First-principles data

Within PBEsol, the (010) face of orthorhombic ordered YAlGe₀.₅Si₀.₅ [Amm2] (4.0 Å slab) is found to have a specific surface energy of 1.3 J m⁻². Within r2SCAN, the (110) face of orthorhombic SnSeS [Imma] (13.5 Å slab) is found to have a specific surface energy of 0.3 J m⁻². The (101) surface of C16 Zr2Ni [I4/mcm] (8.0 Å film) was studied in EAM (force field), where its specific surface energy equals 1.9 J m⁻². Within revPBE, the (10-10) surface of TaNbC2 [R-3m] (5.5 Å film) (remark: doubtful: it includes the strain energy of another functional's geometry) is found to have a specific surface energy of 3.0 J m⁻². Within SCAN, the (001) face of tetragonal MgC₂ [I4/mmm] (14.1 Å slab) (remark: doubtful: it includes the strain energy of another functional's geometry) is found to have a specific surface energy of 1.2 J m⁻². Within PBE, the (11-20) face of rhombohedral ordered In₀.₂₅Ga₀.₅Al₀.₂₅Sb [R3m] (11.0 Å slab) (remark: doubtful: it includes the strain energy of another functional's geometry) is found to have a specific surface energy of 0.4 J m⁻². Within LDA, the (100) surface of rutile VO2 [P42/mnm] (4.5 Å film) (remark: doubtful: it includes the strain energy of another functional's geometry) is found to have a specific surface energy of 1.3 J m⁻². Within LDA, the (11-20) face of TlInS₂-II (7.7 Å slab) (remark: doubtful: it includes the strain energy of another functional's geometry) is found to have a specific surface energy of 0.5 J m⁻². The (11-20) surface of ZnSiN2 [R3m] (9.2 Å film) was studied in PBE (remark: doubtful: it includes the strain energy of another functional's geometry), where its specific surface energy equals 0.9 J m⁻². Within MACE-MPA-0 (machine-learned potential), the (11-20) face of hexagonal CoAg [P-6m2] (6.8 Å slab) is found to have a specific surface energy of 0.9 J m⁻². Within WC, the (11-20) face of rhombohedral ordered Ga₀.₅Al₀.₅P [R3m] (5.8 Å slab) (remark: doubtful: it includes the strain energy of another functional's geometry) is found to have a specific surface energy of 1.0 J m⁻². Within PBE, the (010) face of orthorhombic Ti₂CrN₃ [Immm] (4.2 Å slab) is found to have a specific surface energy of 1.1 J m⁻². The (010) face of beta-WP₂ (5.6 Å slab) was studied in r2SCAN, where its specific surface energy equals 1.5 J m⁻². Within r2SCAN, the (100) face of monoclinic TiW₃ [C2/m] (4.5 Å slab) is found to have a specific surface energy of 3.2 J m⁻². Within r²SCAN+D3(BJ), the (10-11) face of hexagonal BaGe₃ [P6₃/mmc] (11.5 Å slab) (remark: doubtful: it includes the strain energy of another functional's geometry) is found to have a specific surface energy of 0.6 J m⁻². Within optB86b-vdW, the (100) surface of Ti2PtPdSi2 [Pmn21] (7.6 Å film) (remark: doubtful: it includes the strain energy of another functional's geometry) is found to have a specific surface energy of 2.5 J m⁻².